Simulation summary

Compound & Space group & System & Theory & Calculated band gap [eV] \\
\hline
SrPdP (strontium palladium phosphide) & I4₁md, No. 109 & under uniaxial strain of -1.5% in the [100] direction & DFT-LDA & 0.00 \\